Computed values

[PBEsol] rhombohedral cesium sodium lithium phosphide (CsNaLiP) (R3m, no. 160): ΔEf = -0.38 eV/atom
[PBEsol] tetragonal calcium ruthenium nitride (Ca2RuN2) (I4/mmm, no. 139): ΔEf = -0.63 eV/atom
[HSE06] tetragonal SrAgSn3 intermetallic (I4mm, no. 107): ΔEf = -0.31 eV/atom
[vdW-DF3-opt1] HfW3C2As2 (P3m1) (remark: doubtful: it includes the strain energy of another functional's geometry): ΔEf = -0.20 eV/atom
[MACE-MPA-0+D3(BJ) (machine-learned potential)] ThNI (P4/nmm): ΔEf = -2.05 eV/atom
[r2SCAN+D3(BJ)] triclinic VNIBr3 (P-1, no. 2) (remark: doubtful: it relaxed to a cell whose proportions differ from the given one's by over 8%): ΔEf = -0.71 eV/atom
[LDA] monoclinic calcium gallium germanide (CaGa3Ge) (Cm, no. 8) (remark: doubtful: it includes the strain energy of another functional's geometry): ΔEf = -0.36 eV/atom
[LDA] CdAl2Se4 (Cccm) (remark: doubtful: it includes the strain energy of another functional's geometry): ΔEf = -0.63 eV/atom
[vdW-DF3-opt2] rhombohedral La2Rh intermetallic (R-3m, no. 166): ΔEf = -0.52 eV/atom
[LDA] orthorhombic calcium cadmium oxide (Ca2CdO3) (Immm, no. 71) (remark: doubtful: it includes the strain energy of another functional's geometry): ΔEf = -2.78 eV/atom
[PBEsol] In2Al2PAs3 (R3m): ΔEf = -0.31 eV/atom
[PBEsol] rhombohedral rhodium aluminum fluoride (RhAlF6) (R-3, no. 148): ΔEf = -2.49 eV/atom
[LDA] BaCu2In (R-3m): ΔEf = -0.11 eV/atom
[r²SCAN] tetragonal potassium gallium hydride (K2GaH5) (P4/mmm, no. 123): ΔEf = -0.18 eV/atom
[r2SCAN+rVV10] rhombohedral thallium lead bromide (TlPbBr3) (R3c, no. 161): ΔEf = -1.16 eV/atom
[r²SCAN] triclinic Be2SiGeP3Sb (P1, no. 1): ΔEf = -0.24 eV/atom
[rev-vdW-DF2] Sn2NbTe6 (C2/m): ΔEf = -0.24 eV/atom
[AM05] tetragonal Cu3SbTe4 (I-42m, no. 121): ΔEf = 0.14 eV/atom
[rev-vdW-DF2] rhombohedral Al2B5N6P (R3m, no. 160) (remark: doubtful: it includes the strain energy of another functional's geometry): ΔEf = -0.87 eV/atom
[PBEsol] SnPAsO6 (P312): ΔEf = -1.58 eV/atom
[MACE-MPA-0 (machine-learned potential)] InB3Sb4 (Cm): ΔEf = 0.41 eV/atom
[PBEsol] rhombohedral copper aluminum gallium oxide (Cu2Al3GaO8) (R-3m, no. 166): ΔEf = -2.10 eV/atom
[PET-MAD-S 1.6 (machine-learned potential)] trigonal Ti2MoC2Si (P3m1, no. 156): ΔEf = -0.66 eV/atom
[r²SCAN] rhombohedral CsIBr6 (R-3m, no. 166): ΔEf = -0.67 eV/atom
[LDA] tetragonal germanium(IV) sulfide (GeS2) (P41212, no. 92): ΔEf = -0.38 eV/atom; vs measured: GeS2 (phase not stated): formation enthalpy = -125.4 kJ/mol (298 K)
[r2SCAN+D4] monoclinic In3SiCN3 (Pm, no. 6) (remark: doubtful: it includes the strain energy of another functional's geometry): ΔEf = -0.23 eV/atom
[r²SCAN] tetragonal magnesium cadmium mercury telluride (MgCd2Hg2Te5) (I-4m2, no. 119): ΔEf = -0.51 eV/atom
[PBEsol] cubic gold vanadium selenide (Au3VSe4) (P-43m, no. 215): ΔEf = -0.22 eV/atom
[r2SCAN+SOC] HgIn4P4Se (R3m) (remark: doubtful: it includes the strain energy of another functional's geometry): ΔEf = -0.36 eV/atom
[SCAN] orthorhombic magnesium mercury thorium nitride (MgHgTh2N4) (Pmm2, no. 25) (remark: doubtful: it includes the strain energy of another functional's geometry): ΔEf = -1.06 eV/atom
[PBEsol] monoclinic In4Se3S2 (C2/m, no. 12): ΔEf = -0.50 eV/atom
[PBEsol] tetragonal indium(III) arsenate (InAsO4) (I41/amd, no. 141): ΔEf = -1.41 eV/atom; vs measured: InAsO4 (phase not stated): formation enthalpy = -233.8 kcal/mol, or -1.69 eV/atom (298 K)